{"formula": "wurtzite AlN", "sg": "P6_3mc", "case": "Li atom occupying an Al lattice site adjacent to a Li atom occupying an Al lattice site, charge -1, spin 1/2, about C1 symmetry, nucleus: N with 4 Al at 1.88 to 1.90 Å, 3.48 Å from the atom with the most spin", "xc": "DD-PBE0 on HSE06 geometries", "remark": "the ground state is unsure", "¹⁴N isotropic hyperfine coupling constant [MHz]": 4.87, "dipolar hyperfine coupling T of ¹⁴N (A∥ = A_iso + 2T) [MHz]": 1.28, "CQ(¹⁴N) [MHz]": 0.20, "N↑ − N↓ in the atom's Voronoi cell [electrons]": 0.022}